amorphous InGaZnO4 of low density (5.53 g/cm³), O atom (neighbours Ga at 1.87 Å (which has 4 O), Zn at 2.02 Å (4 O), Zn at 2.05 Å (4 O), Ga at 2.13 Å (4 O); 2.53 Å from the defect) at an O vacancy holding two H (charge 0; as two H on metals; the missing O was bonded to 2 In, 1 Ga and 1 Zn; nearest metals Ga at 1.7 Å, Zn at 2.1 Å, In at 2.5 Å, In at 2.8 Å and Ga at 2.9 Å) / LAK on r2SCAN geometries (remark: such values missed their lab check; a learned potential made the glass; the sign means little, as η is near 1) / oxygen-17 quadrupolar coupling C_Q: 2.63 MHz / EFG asymmetry parameter η: 0.94